With LDA (VWN), we obtain for Ir₂SnPb₃ intermetallic (space group No. 224) (remark: doubtful: it includes the strain energy of another functional's geometry) an enthalpy of mixing ΔH_mix from the Fm3̄m end members IrSn₂ and IrPb₂ of 20.58 meV per atom.